Simulation summary

MgV2N3 [R-3m]
functional: r²SCAN
atomic volume: 8.8 Å^3/atom